| formula | system | functional | Mo 3d5/2 BE (vs. E$_F$, one-point calibration to experiment) [eV] | Mo 3d5/2 BE shift from the substrate signal [eV] |
|---|---|---|---|---|
| bare (110)-oriented molybdenum surface | surface Mo atom (bonded to 10 Mo, and to 2 C of the adsorbate; 0.1 Å above the adsorbate-free surface's top heavy atom; one of 2 alike) beside intact adsorbed C2H2, surface coverage 0.89 nm⁻² | PBEsol ΔSCF on r²SCAN+rVV10 geometries | 227.85 | -0.05 |